First-principles data

Crystal & Space group & Method & Volume [Å³ per atom] \\
\hline
Th6Cd23 & Fm-3m & r2SCAN meta-GGA & 23.8 \\
Ag1 Cl2 F3 Ni1 & C2/c & r2SCAN+U & 16.8 \\
Ag4 Mg3 & I4/mmm & r2SCAN meta-GGA & 17.9 \\
Ag1 Au4 Sc5 & P4/mmm & r2SCAN meta-GGA & 19.5 \\
PuNiAs & P63/mmc & r2SCAN meta-GGA & 18.8 \\
As2 Ba1 Co1 Ni1 & I$\bar{4}$m2 & r2SCAN meta-GGA & 19.9 \\
Y3MgRhIr2Zn2 & Amm2 & r2SCAN meta-GGA & 19.3 \\
F1 N1 Zr1 & R$\bar{3}$m & r2SCAN meta-GGA & 11.8 \\
Cu2 Pd1 Ti1 Zn1 & P2$_1$/m & r2SCAN meta-GGA & 13.5 \\
Ba1 Sr1 Zn4 & Imm2 & r2SCAN meta-GGA & 24.6 \\
Ni1 V1 Zr1 & Imma & r2SCAN meta-GGA & 15.3 \\
WMoNi2P4 & P-6m2 & r2SCAN meta-GGA & 13.4 \\
Rb2 S1 Se1 & Cmcm & r2SCAN+rVV10 & 33.7 \\
Au1 Mg4 Zn1 & I422 & r2SCAN meta-GGA & 19.6 \\
Co2 Ga3 Hf3 & Cmcm & r2SCAN meta-GGA & 16.1 \\
Al3 Cu2 Ni1 Sc1 Ti2 & Amm2 & r2SCAN meta-GGA & 15.0 \\
Ga1 In1 S2 & I4/mcm & r2SCAN meta-GGA & 23.5 \\
Ga4 Sc3 Zn7 & C2/m & r2SCAN meta-GGA & 16.2 \\
Ag1 Au8 Zn6 & R$\bar{3}$ & r2SCAN meta-GGA & 17.3 \\
Cu2 Pt9 Rh1 & P4/mmm & r2SCAN meta-GGA & 14.6 \\
Mn1 Ni1 O6 Ta1 & P4$_2$nm & r2SCAN+U & 10.2 \\
In3 La5 Mg1 & P6$_3$/mcm & r2SCAN meta-GGA & 32.0 \\
Ca1 Eu1 F8 Na2 & I$\bar{4}$m2 & r2SCAN meta-GGA & 13.2 \\
F8 Pb2 Re1 & P$\bar{1}$ & r2SCAN+rVV10 & 14.1 \\